Q: What does r2SCAN give for SrSc$_{6}$Bi$_{3}$ (#99)?
A: The atomic volume is 28 Å³ per atom.